Crystal  Symmetry  Theory  Remark  Formation energy [eV/atom]
triclinic Mg₃Zn₅Se₆Te₂  P1  DFT (PBE)  doubtful: it includes the strain energy of another functional's geometry  -0.79